Calculated properties

| crystal | space group | method | mean Bader charge (Li) [e] | mean Bader charge (Ni) [e] | mean Bader charge (Al) [e] | mean Bader charge (F) [e] |
|---|---|---|---|---|---|---|
| LiNiAlF₆ | P4₂nm | r²SCAN+U | 0.92 | 1.52 | 2.64 | -0.85 |